Calculated properties

r2SCAN meta-GGA predicts that orthorhombic Hf$_5$B$_6$ in Cmmm has a pressure derivative of the highest zone-centre vibrational frequency of 4.68 cm⁻¹ per GPa, a Grüneisen parameter γ of the highest Γ-point mode of 1.35, a dω/dP of the highest Raman-active mode of 4.68 cm⁻¹ per GPa, a lowest mode Grüneisen parameter among Γ-point phonons above 50 cm⁻¹ of 0.97, a B (hydrostatic compression) of 213 GPa and a highest Γ-point phonon frequency without LO–TO splitting of 736 1/cm.